Simulation summary

Compound, Symmetry, System, Method, Result
CuPt-ordered Ga2SbAs, R3m, -, DFT (LDA), electronic density of states near the Fermi level (within about 0.2 eV) 0.043 states/eV per atom
GeSi9, #160, -1.5% biaxial strain in the (0001) plane, PET-OMAD-S (machine-learned potential), ΔE vs. the undeformed cell 5.493 meV atom⁻¹; mean in-plane stress (negative in compression) -2.952 GPa
ZrTaNb4N6, #156, at 20 GPa, PW91, electronic density of states near the Fermi level (within about 0.4 eV) 0.415 states/eV per atom
B2 CoSi, -, on the lattice of CoAl, DFT (PBEsol), total magnetic moment per atom 0.3 Bohr magnetons per atom